First-principles data

The point defect W$_{i}$ in corundum (Al$_2$O$_3$) (charge +1, spin 1/2, about Ci symmetry, nucleus: Al with 6 O at 1.79 to 2.22 Å and 1 W at 2.28 Å, 2.28 Å from the atom with the most spin, mean of 2 alike) was studied in HSE06, where its ²⁷Al quadrupolar coupling constant equals -12.2 MHz, its EFG asymmetry (V$_{xx}$ − V$_{yy}$)/V$_{zz}$ equals 0.11, its site spin magnetisation (Voronoi-cell integration) equals 0.006 electrons, its s-orbital spin population in the atom's PAW sphere equals -0.003 electrons, its PAW-sphere p spin population of the atom equals -0.001 electrons and its N$_d$↑ − N$_d$↓ in the atom's PAW sphere equals 0.002 electrons.